Computed values

compound, system, functional, remark, result
hcp Ru(101̄0) on both sides of 3.5 O atoms per nm², "from bottom to top, no twist between close-packed directions", r²SCAN, this method missed its lab check; an idealized interface, work of separation (at the weakest cut) 4.90 J/m²
amorphous InGaZnO₄ (a-InGaZnO₄), "Zn atom (bonded to 4 O; to 5 O without the defect; 3.29 Å from the defect) at interstitial H (charge -1; as a hydroxyl; nearest metals Zn at 2.4 Å, Ga at 2.7 Å, In at 2.8 Å, In at 2.9 Å and Zn at 3.3 Å)", HSE06 on r2SCAN geometries, "such values missed their lab check; a learned potential made the glass; metals trap two of the electrons, and in HSE06 such forms are almost never as stable as charge +1; includes a lasting rearrangement of the glass", quadrupole coupling C_Q of ⁶⁷Zn 42.7 MHz